Simulation summary

Calculations on a (11-20) slab of Ti$_3$VC$_2$Sb$_2$ (No. 156) (6.4 Å film) with r2SCAN+SOC yield a DOS near E$_F$ (about ±0.2 eV) of 0.550 states/eV per atom.